Simulation summary

## *CH3CH2I → *CH2CH2I + *H over Rh(111)
harmonic transition-state theory on rev-vdW-DF2 results
remark: this method missed its lab check on barriers; a reactant or product has no intact minimum; further bonds break past the saddle
log10 of the forward rate coefficient in s⁻¹ at 200 °C: 11.8
log10 of the forward rate coefficient in s⁻¹ at 300 °C: 12.0
log10 of the forward rate coefficient in s⁻¹ at 400 °C: 12.2
log10 of the fraction of gas-phase collisions with the surface that lead to reaction at 300 °C: 0.0

## *NHN → *N2 + *H over Mo(321)
harmonic transition-state theory on r2SCAN+rVV10//rev-vdW-DF2 results
remark: the same calculation in rev-vdW-DF2 missed its lab check on barriers
log10 of the forward rate coefficient in s⁻¹ at 200 °C: 7.8
log10 of the forward rate coefficient in s⁻¹ at 300 °C: 8.7
log10 of the forward rate coefficient in s⁻¹ at 400 °C: 9.3
log10(k_rev/s⁻¹) at 300 °C, per site at unit coverages: -1.5

## SiH3CH3* → SiH2CH3* + H* step on the Si-terminated RhSi(011) slab (MnP prototype, axes b < a < c)
harmonic transition-state theory on optB88-vdW//rev-vdW-DF2 results
remark: the same calculation in rev-vdW-DF2 missed its lab check on barriers
log10 of the forward rate coefficient in s⁻¹ at 200 °C: 12.3
log10 of the forward rate coefficient in s⁻¹ at 300 °C: 12.4
log10 of the forward rate coefficient in s⁻¹ at 400 °C: 12.4
log10(k_rev/s⁻¹) at 300 °C, per site at unit coverages: 4.4
log10 of the fraction of gas-phase collisions with the surface that lead to reaction at 300 °C: -0.1

## splitting of surface-bound Mo(NH)(OH)Cl2 into surface-bound Mo(NH)(OH)Cl and one chlorine adatom on the (001) face of beta-Mo2N terminated by molybdenum and nitrogen
harmonic transition-state theory on rev-vdW-DF2 results
remark: this method missed its lab check on barriers; the program warned about an electronic state
log10 of the forward rate coefficient in s⁻¹ at 200 °C: 5.6
log10 of the forward rate coefficient in s⁻¹ at 300 °C: 6.9
log10 of the forward rate coefficient in s⁻¹ at 400 °C: 7.9
log10(k_rev/s⁻¹) at 300 °C, per site at unit coverages: 7.7